At the HSE06 level, Mn3NbO8 (space group Immm) shows a calculated minimum direct band gap of 1.45 eV, a calculated density of 5.29 g cm⁻³ and an energy relative to competing phases of 29 meV atom⁻¹.
According to r2SCAN, Bi1 O9 V3 (space group C222₁) has a calculated minimum direct band gap of 2.95 eV.
At the r²SCANh level, Ge4 P16 Si5 Te4 Zn10 (space group I4̄) shows a calculated minimum direct band gap of 1.94 eV, a calculated energy gap including spin-orbit interaction of 1.71 eV, a calculated density of 4.27 g cm⁻³ and an energy relative to competing phases of 38 meV atom⁻¹.
According to HSE06, Ca3GeSe4 (space group R-3m) has a calculated minimum direct band gap of 2.27 eV.
According to r2SCAN, Ag1 Be1 Hg1 In1 Te4 (space group I4̄) has a calculated minimum direct band gap of 0.60 eV.
According to HSE06, CdInPS (space group P3m1) has a calculated minimum direct band gap of 1.62 eV, a calculated energy gap including spin-orbit interaction of 1.58 eV, a calculated density of 4.70 g cm⁻³ and an energy relative to competing phases of 14 meV atom⁻¹.
According to r²SCAN+U, Ga1 O6 Sb1 Ti1 (space group P4₂nm) has a calculated minimum direct band gap of 2.33 eV.
According to HSE06, Ac1 As1 (space group Fm3̄m) has a calculated minimum direct band gap of 0.71 eV, a calculated energy gap including spin-orbit interaction of 0.27 eV and a calculated density of 7.55 g cm⁻³.
At the HSE06 level, chalcopyrite ZnSiSb₂ shows a calculated minimum direct band gap of 1.29 eV, a calculated density of 5.07 g cm⁻³ and an energy relative to competing phases of 49 meV atom⁻¹.
According to HSE06, As4 Os1 (space group P2₁/c) has a calculated minimum direct band gap of 0.86 eV.
At the r²SCAN+U level, O6 Ta1 Ti1 V1 (space group P4₂nm) shows a calculated minimum direct band gap of 1.34 eV.
According to HSE06, Bi8TiF6 (space group P4/nmm) has a calculated minimum direct band gap of 1.37 eV.